With r2SCAN, we obtain for cubic Ba₂MgMoO₆ (Fm3̄m, #225) a net moment of 0.00 μB/atom.
With PBEsol, we obtain for monoclinic K₂NbO₃(OH) (Cm, #8) a net moment of 0.00 μB/atom.
With r2SCAN, we obtain for Sc2TaMoC4 (P2/m) a net moment of 0.00 μB/atom.
With r2SCAN, we obtain for cubic ScZrZn₂ (Fm3̄m, #225) (remark: the magnetic order is undecided) a net moment of 0.00 μB/atom.
Calculations on Rh2Th3B2N3 (I4/mmm) with r2SCAN yield a net moment of 0.00 μB/atom.
With PBEsol, we obtain for cubic CaMgPd₂H₆ (Fm3̄m, #225) a net moment of 0.00 μB/atom.
With r2SCAN, we obtain for trigonal KIrSeS (P3m1, #156) a net moment of 0.00 μB/atom.
With PBEsol, we obtain for tetragonal NaBe₂As₂ (I4/mmm, #139) a net moment of 0.00 μB/atom.
Calculations on tetragonal SrPd₂P₄ (I4/mmm, #139) with r2SCAN yield a net moment of 0.00 μB/atom.
With r2SCAN+rVV10, we obtain for Ag2ZnTeI2 (P63mc) a net moment of 0.00 μB/atom.
Calculations on cubic MgPdH (P2₁3, #198) with r2SCAN yield a net moment of 0.00 μB/atom.
With HSE06, we obtain for wurtzite InP a net moment of 0.00 μB/atom.
Calculations on monoclinic AgHg₂AsBr₂ (P2₁, #4) with r2SCAN yield a net moment of 0.00 μB/atom.
With r2SCAN+U, we obtain for ilmenite-type MnGeO3 (R-3) a net moment of 0.00 μB/atom.
Calculations on hexagonal AcPt₂ (P6/mmm, #191) with PBE yield a net moment of 0.00 μB/atom.
Calculations on ThRu (Pm-3m) with r2SCAN yield a net moment of 0.00 μB/atom.
Calculations on Rb2NiP (P-3m1) with r2SCAN+rVV10 yield a net moment of 0.00 μB/atom.
Calculations on trigonal CaTe₂Br (P3̄m1, #164) with r2SCAN+rVV10 yield a net moment of 0.00 μB/atom.
With r2SCAN, we obtain for Ta2WCN2 (P3m1) a net moment of 0.00 μB/atom.
Calculations on cubic SrYTl₂ (Fm3̄m, #225) with PBEsol yield a net moment of 0.00 μB/atom.
Calculations on MgCo4Ge3 (R3) with r2SCAN yield a net moment of 0.29 μB/atom.
Calculations on triclinic RbSiHF₆ (P1, #1) with r2SCAN yield a net moment of 0.00 μB/atom.
Calculations on TiPtCu (I4mm) with r2SCAN yield a net moment of 0.00 μB/atom.
Calculations on orthorhombic ordered Cs₀.₂Li₀.₈Cl (Amm2, #38) with r2SCAN yield a net moment of 0.00 μB/atom.
Calculations on hexagonal Ra₃Pd₂PtHg₃ (P6̄2m, #189) with r2SCAN yield a net moment of 0.00 μB/atom.
Calculations on cubic ScIn₂GaBr₆ (Fm3̄m, #225) with r2SCAN yield a net moment of 0.00 μB/atom.
With PBE, we obtain for monoclinic BaAu₂Bi₂ (P2₁/m, #11) a net moment of 0.00 μB/atom.
Calculations on Hf3Mo3Ge2As (P-6) with r2SCAN (remark: the magnetic order is undecided) yield a net moment of 0.12 μB/atom.
With r2SCAN, we obtain for orthorhombic SrCo₂Ge₂O₇ (Cmcm, #63) a net moment of 0.00 μB/atom.
Calculations on tetragonal MgCuGe (P4/nmm, #129) with r2SCAN+rVV10 yield a net moment of 0.00 μB/atom.
With r2SCAN+rVV10, we obtain for ScNb2Al (F-43m) a net moment of 0.00 μB/atom.
With r2SCAN, we obtain for rhombohedral La₉Pt₇ (R3̄, #148) a net moment of 0.00 μB/atom.